When CrMo2Si (Ama2) is calculated with MACE-MPA-0 (machine-learned potential), the B_0 is 244 GPa.
When CsI4In2Rb (C2) is calculated with DFT (r2SCAN), the electron band mass is 0.58 mₑ.